Crystal; Space group; System; Method; Remark; Result
As2TeSe2; C2/m; -; r²SCAN+rVV10 and r²SCAN; -; polaron-renormalized electron effective mass 0.22 m_e
La4IrAsSe2; P2/m; Mössbauer hyperfine parameters of 193Ir; r²SCAN+rVV10; -; "Mössbauer quadrupole splitting of iridium 6.06 mm/s; iridium electric field gradient (Vzz) 38.9 ×10²¹ V/m²; asymmetry parameter η of the Ir EFG tensor 0.24"
Ca3TeS2; P-3m1; -; r²SCAN + SOC; -; thermopower of the undoped material at 600 K assuming DOS-proportional scattering -2 μV/K
HgNbI6 (mercury niobium iodide); C2/m; -; r²SCAN+rVV10 shifted to the HSE06 gap; -; direct-transition absorption coefficient α(589 nm) 33 per μm
Ba2AgOsO6; I4/m; 189Os Mössbauer spectrum; r²SCAN; -; "quadrupole coupling eQV_zz at the Os site 15.82 mm/s; osmium electric field gradient (Vzz) 22.2 ×10²¹ V/m²; asymmetry parameter η of the Os EFG tensor 0.55"
Cd4BeS5 (cadmium beryllium sulfide); I-4; -; r²SCAN; -; "Cd root mean square displacement (1D RMSD) at 298 K 0.122 angstrom; Be root mean square displacement (1D RMSD) at 298 K 0.106 angstrom; S root mean square displacement (1D RMSD) at 298 K 0.105 angstrom"
keutschite (AgCu2AsS4); -; As_Cu; DD-RSH-CAM; further charges may be stable; "transition level (+2/0) above Ev 0.40 eV; transition level (+2/0) below Ec 1.09 eV; transition level (0/−2) above Ev 1.10 eV; transition level (0/−2) below Ec 0.39 eV"
CsTlIrF6 (cesium thallium iridium fluoride); P312; -; r²SCAN; -; "average partial charge on cesium by Bader partitioning 0.95 e; average partial charge on thallium by Bader partitioning 0.90 e; average partial charge on iridium by Bader partitioning 2.15 e; average partial charge on fluorine by Bader partitioning -0.67 e"
Mn3NiN antiperovskite; -; -; r²SCAN + SOC; -; "anisotropy constant K -0.22 MJ/m³; magnetocrystalline energy -0.027 meV per magnetic atom"
Bi2Al4O9(001) (Pbam) with a Mo2C(010) (Pbcn) overlayer; -; -; r²SCAN+rVV10; this method failed a lab check: work of separation; work of separation per unit area 1.38 J m⁻²
BaBi2O4 (barium bismuth oxide); C2/m; Ba_i, optimal growth conditions for forming the defect; r²SCAN+rVV10 with HSE06 band edges; further charges may be stable; "formation energy in the +2 charge state with the Fermi level at the valence band maximum -0.40 eV; formation energy in the +1 charge state with the Fermi level at the valence band maximum 3.22 eV; formation energy in the 0 charge state with the Fermi level at the valence band maximum 6.91 eV"
amorphous Ta–O (28.6 at.% Ta and 71.4 at.% O); -; Ag_i, ⟨…⟩ over sites; HSE06; "this method missed its lab check; a learned potential made the glass; only 2 of 6 sites gave a value"; "0 → +1 charge transition level above the valence band top, atoms fixed in the relaxed structure of charge state 0 2.96 eV; vertical defect level below Ec, charge state 0 to +1 1.96 eV; 0 → -1 charge transition level above the valence band top, atoms fixed in the relaxed structure of charge state 0 5.06 eV; vertical defect level below Ec, charge state 0 to -1 -0.14 eV; -1 → 0 charge transition level above the valence band top, atoms fixed in the relaxed structure of charge state -1 2.65 eV; vertical defect level below Ec, charge state -1 to 0 2.27 eV"
Rb2KF6 (rubidium potassium fluoride); Amm2; -; r²SCAN shifted to the HSE06 gap; -; "refractive index in the long-wavelength limit 1.52; ε_inf 2.36; RI at 589 nm 1.56; static electronic birefringence 0.516; 589 nm birefringence 0.635; constringence 15"
hexagonal ZnIn2S4; P-3m1; -; r²SCAN + SOC; The undoped crystal's own electrons and holes change the coefficient by 10 μV/K or more up to 10¹⁹ per cm³ at 600 K and up to 10²⁰ at 900 K, and the second set's often at heavier doping and lower temperature too. Those values, of which some even have their sign reversed, hang on the gap, and on giving electrons and holes the same relaxation time. r2SCAN usually makes a gap too narrow. HSE06 gives these bands a gap of 1.00 eV; "thermopower S (undoped, c direction, 300 K) -834 μV/K; thermopower S (undoped, c direction, 600 K) -379 μV/K; thermopower S (undoped, c direction, 900 K) -224 μV/K"
RhPt6Cu intermetallic; P4/mmm; -; r²SCAN; -; rhodium electric field gradient (Vzz) 0.29 ×10²¹ V/m²
V14MoIr; P4/mmm; -; r²SCAN; -; B/G 3.75
MnRh2Ir intermetallic; P4/mmm; -; r²SCAN + SOC; -; Mn orbital magnetic moment (spin quantization axis along a) 0.035 μ_B
Y4Al4O11 (yttrium aluminum oxide); P1; -; r²SCAN; -; effective mass of the hole polaron 2.8 m_e
FrHgCmSe3; Cmcm; -; r²SCAN+rVV10; -; "mercury electric field gradient (Vzz) -19.6 ×10²¹ V/m²; asymmetry parameter η of the Hg EFG tensor 0.22; modulus of the mercury nuclear quadrupole coupling e²Qq/h 183 MHz; highest nuclear quadrupole resonance frequency of mercury 92.4 MHz"
SrIrPtAl2 intermetallic; P4/nmm; -; r²SCAN; -; "iridium electric field gradient (Vzz) 30.3 ×10²¹ V/m²; asymmetry parameter η of the Ir EFG tensor 0.00"
P63/mmc MoS2(0001) on P63/mmc K3Bi(0001); -; -; r²SCAN+rVV10 with HSE06 band edges; this method missed its lab check; CBO (film − the substrate) 0.34 eV
AgAsS; Pnma; -; HSE06 + SOC; -; Seebeck tensor component Sbb at 300 K without doping -130 μV/K
MgCu2/CdZnTe2(001) stack; -; -; r²SCAN; -; interfacial energy γ 0.50 J m⁻²
Y3Mn2Co7 intermetallic; R-3m; -; r²SCAN + SOC; -; "local orbital moment on Mn for spin quantisation along the c axis 0.003 μ_B; Mn orbital magnetic moment (spin quantization axis along a) 0.015 μ_B"